DFT results

Fe2IrRh6 [C2/m], (001) facet, 12.9 Å thick layer
functional: BEEF-vdW
remark: doubtful: it includes the strain energy of another functional's geometry
surface energy γ: 2.1 J m⁻²

Hf2Ti2BiSb [I4mm], (100) facet, 5.9 Å thick layer
functional: PBEsol
electronic DOS in a window of about ±0.2 eV centered on the Fermi energy: 1.379 states/eV per atom

Ti3MoGa2 [Cmmm], (100) facet, 4.3 Å thick layer
functional: SG4
remark: doubtful: it includes the strain energy of another functional's geometry
surface energy γ: 2.2 J m⁻²

Nb4AuSiC2 [P-6m2], neutral Si vacancy, 32-atom cell
functional: r2SCAN
electronic DOS in a window of about ±0.4 eV centered on the Fermi energy: 0.465 states/eV per atom

Co3Ni5 [Cmmm]
functional: r2SCAN
incompressibility: 219 GPa

orthorhombic LaInO3 [Pnma]
functional: SevenNet-0 (machine-learned potential)
E_f: -2.6 eV/atom

Sc3AlO6 [R-3], Br_O center (site 2 of 2), substitution level 1/24
functional: HSE06
calculated widest gap in the density of states around E_F: 4.515 eV
calculated occupied-unoccupied gap: 1.221 eV
net spin magnetization integrated over the cell: 1 μ_B
largest single-site spin moment (m_max): 0.231 μ_B

Ti6SnSb2 [P-62m], (10-10) facet, 18.6 Å thick layer
functional: r2SCAN+SOC
electronic DOS in a window of about ±0.2 eV centered on the Fermi energy: 0.862 states/eV per atom

CaYCu2Ga4 [Amm2], (110) facet, 8.9 Å thick layer
functional: HSEsol
remark: doubtful: it includes the strain energy of another functional's geometry
surface energy γ: 1.4 J m⁻²

CoAuCu4Sn6 [P-3m1]
functional: PBEsol
E_f: -0.1 eV/atom

Sc2PTe2 [R-3m], two-dimensional crystal, 1L
functional: rVV10
E_f: -1.0 eV/atom

Si5CGe4 [I-4], vanadium substitutional on Si (next to 1 C), substitution level 1/15
functional: HSE06
calculated widest gap in the density of states around E_F: 0.943 eV
calculated occupied-unoccupied gap: 0.943 eV
net spin magnetization integrated over the cell: 1 μ_B
largest single-site spin moment (m_max): 1.265 μ_B